bare Mo(110), S atom (bonded to 3 O and C) of intact adsorbed MeSO3H, coverage 0.89 per nm² by PBEsol ΔSCF on r2SCAN+rVV10 geometries (remark: its lab check passed, but had no case like this; at best metastable, as a reacted form is lower) => Fermi-referenced S 2p3/2 XPS binding energy calibrated to a single measured peak 169.07 eV
In-Zn-O in the amorphous phase (In:Zn at. ratio 1:3), O atom (neighbours Zn at 1.97 Å (which has 4 O), Zn at 1.99 Å (4 O), Zn at 1.99 Å (4 O), In at 2.16 Å (5 O)), melt-quench model no. 1, without defects, 1 eV smearing, energy calibration from the experimental ZnO peak position by r2SCAN with a full core hole (remark: such values missed their lab check; a learned potential made the glass) => O K-edge NEXAFS peak position (5th of 5) 546.7 eV
amorphous oxide with a metal composition of In:Ga:Zn = 2:2:1, hydroxyl's O at interstitial H (charge +1) by r2SCAN with a full core hole (remark: such values missed their lab check; a learned potential made the glass; some sites include a lasting rearrangement of the glass) => site-averaged O K-edge XANES centroid (16 sites, range 528–548 eV, broadening 1 eV, aligned to the experimental ZnO peak) 539.43 eV, O K-edge absorption centroid (528–548 eV, 1 eV broadening, calibrated to the measured ZnO peak, minimum over 16 sites) 538.98 eV, maximum over 16 sites of the intensity-weighted mean energy of the O K-edge absorption in the 528–548 eV range, with 1 eV broadening and calibration to the measured ZnO peak 540.16 eV, 1σ(E_centroid) for O K-edge XAS over 16 sites 0.33 eV, site-averaged O K-edge NEXAFS centroid for the 3 atoms with a first coordination shell of 1 Ga and 1 Zn (528–548 eV window, 1 eV broadening, calibrated to the experimental peak position of ZnO) 539.44 eV, site-averaged O K-edge NEXAFS centroid for the 3 atoms with a first coordination shell of 1 In and 1 Ga (528–548 eV window, 1 eV broadening, calibrated to the experimental peak position of ZnO) 539.77 eV
amorphous hydrogenated silicon nitride (SiN:H) with 20 atomic percent hydrogen (simulation cell Si₄₄N₆₂H₂₆), reaction Si-N + CH3OH → Si-OCH3 + H-N of one molecule with one Si-N bond, search over bonds of this kind, lowest result by PBE0-D3(BJ) on r2SCAN+rVV10 geometries (remark: the same calculation in r2SCAN+rVV10 missed its lab check on reaction energies; the glass is a bond-switching model; includes a lasting rearrangement of the glass) => energy of reaction from the separated gas molecule and glass, negative when energetically favored -1.40 eV
tetragonal hafnium silicide (Hf₂Si) (space group I4/mcm), single-crystalline, (100) top surface, I ∥ [001], specularity parameter p = 0 at all surfaces by r2SCAN + a Boltzmann size-effect model (remark: not checked against measurements; its bulk resistivity comes from a calculation that missed its lab check) => thin-film resistivity at 295 K and 5 nm thickness 20.5 μΩ·cm, thin-film resistivity at 295 K and 10 nm thickness 16.9 μΩ·cm, thin-film resistivity at 295 K and 20 nm thickness 15.0 μΩ·cm
W(CH3)2(CH) adsorbed on W(110) by r2SCAN+rVV10//rev-vdW-DF2 (remark: the same calculation in rev-vdW-DF2 missed its lab check) => E_f [reference phases: W(s), CH₄(g), H₂(g)] 1.11 eV
polar orthorhombic (Pca21) ZrO2 with La on 6.25% of the cation sites and compensating vacancies on 1.56% of the O sites, stress-free, one quasi-random Zr30La2O63 cell, lowest unconstrained path found for polarization reversal in 32 formula units by HSE06 on r2SCAN+rVV10 geometries (remark: not checked against measurements) => ferroelectric switching energy barrier 27.3 meV per formula unit
monoclinic ZrO2 (space group P21/c), interstitial Ar by r2SCAN with HSE06 band edges (remark: the carriers may be the host's own; a lower state may be missing; the host's gap may be too narrow; the carriers probably lie mostly on the host's atoms) => charge-state transition level (0/2+) referenced to the VBM 1.63 eV, charge-state transition level (0/2+) under the CBM 3.58 eV, charge-state transition level (-/0) referenced to the VBM 4.80 eV, charge-state transition level (-/0) under the CBM 0.40 eV
CCC* on Al-terminated RuAl(100) by r2SCAN+rVV10//rev-vdW-DF2 (remark: the same calculation in rev-vdW-DF2 missed its lab check) => formation energy relative to CH₄(g) and H₂(g) 7.14 eV
reaction Zn(hfac)* → Zn* + hfac* on Ru(0001), hfac: hexafluoroacetylacetonate by rev-vdW-DF2 (remark: the saddle has no imaginary mode on a rigid slab; an earlier saddle may be higher) => Zn-O bond length in the transition state (breaking bond) 2.53 Å, Q_ads^TS (Bader, net) -1.10 e, zero-point vibrational energy correction to the forward reaction barrier -0.02 eV
gaseous PCl2(NHtBu)⁻, doublet, in loosely held pieces, anion of: (tert-butylamino)dichlorophosphine by ωB97X-D3(BJ) => Hirshfeld charge on P 0.11 e, lowest net atomic charge on Cl from Hirshfeld population analysis -0.69 e, maximum Hirshfeld partial charge among the Cl atoms -0.22 e, Hirshfeld ρ_s(P) 0.73, least positive Hirshfeld spin population of any chlorine atom 0.01, maximum Hirshfeld spin population on a single Cl atom 0.10
pseudomorphic Al0.25Ga0.75N on GaN(0001), Ga atom (bonded to 4 N at 1.95 to 1.97 Å; 4.9 Å from the defect's centre; 1.0 Å into the Al0.25Ga0.75N from the interface at the N face (000-1) of GaN) at interstitial H (charge -1; 0.3 Å into the Al0.25Ga0.75N from the interface at the N face (000-1) of GaN) in a stack by PBEsol ΔSCF on HSE06 geometries (remark: atoms' shifts narrowly missed their lab check; one small model of the interface; the alloy is an ordered stand-in; includes this model's interface dipole) => ΔBE(Ga 2p) vs. the interior average of defect-free GaN -0.25 eV, initial-state contribution to the Ga 2p core-level shift relative to the mean line position inside defect-free GaN -0.28 eV, Ga 2p final-state shift vs. the average peak position in the interior of the pristine GaN 0.03 eV